DFT results

Q: What does r²SCAN with HSE06 band edges give for palladium/AlGaSb2(110) (remark: this method failed a lab check: a barrier's change between two contacts on one III–V crystal; this method failed a lab check: a barrier's change between two nitrides or other such compounds on Si or Ge)?
A: The electron Schottky barrier is 0.523 eV and the hole Schottky barrier is 0.324 eV.

Task: estimate the r²SCAN+rVV10 with HSE06 band edges result for the face-centered cubic platinum(111)/monoclinic indium tantalate (110) interface (remark: this method failed a lab check: a barrier's change between two metals on one substrate).
Answer: electron Schottky barrier 2.45 eV and hole Schottky barrier 2.91 eV